First-principles data

Crystal & Case & Method & Remark & log10 of the frequency factor for reaction of the adsorbed molecule in s⁻¹ at 250 °C & log k (base 10, k in s⁻¹) for the surface reaction from the adsorbed state at 250 °C \\
\hline
SiO2 (amorphous, dried, strained exposed Si, 1.4 free OH/nm²) & reaction GeCl4 → GeCl3* + Cl* (opening one of the surface's Si-O bonds), in-plane cell area 1.45 nm², pressure of the gas 10 Pa & transition-state theory on r2SCAN+rVV10 & this method missed its lab check on sticking probabilities; one patch of a glass that a learned potential made; the slab has a lower form; with estimated vibrations & 11.7 & 7.3 \\